Computed values

At the HSE level, neutral interstitial oxygen (O_i) in rhombohedral Cd6 Te7 Zn1 in No. 160 (42-atom cell) shows a maximum atomic displacement in the host lattice of 0.409 Å.
At the r²SCAN level, a neutral calcium antisite on the copper site (Ca_Cu) in tetragonal Ca1 Cu2 Mg2 in No. 139 (25-atom cell) shows a maximum atomic displacement in the host lattice of 0.568 Å.
According to r²SCAN, a neutral mercury interstitial (Hg_i) in tetragonal ordered HgS0.5Se0.5 in No. 122 (32-atom cell) has a maximum atomic displacement in the host lattice of 1.585 Å.
According to r²SCAN, a neutral scandium interstitial (Sc_i) in trigonal Sc3 Si5 in No. 157 (24-atom cell) has a maximum atomic displacement in the host lattice of 2.464 Å.
At the GGA-PBEsol level, a neutral hafnium antisite on the iron site (Hf_Fe) in tetragonal Fe1 Hf3 Ru4 in No. 123 (32-atom cell) shows a maximum atomic displacement in the host lattice of 0.098 Å.
At the r²SCAN level, neutral interstitial carbon (C_i) in monoclinic Cu5 Ga7 Sc1 in No. 5 (26-atom cell) shows a maximum atomic displacement in the host lattice of 0.503 Å.
According to r²SCAN, a neutral lanthanum interstitial (La_i) in trigonal At1 La1 Ni1 O6 in No. 149 (27-atom cell) has a maximum atomic displacement in the host lattice of 0.469 Å.
According to r²SCAN, a neutral arsenic antisite on the gallium site (As_Ga) (next to 1 N) in monoclinic As4 B5 Ga3 N4 in No. 8 (32-atom cell) has a maximum atomic displacement in the host lattice of 0.487 Å.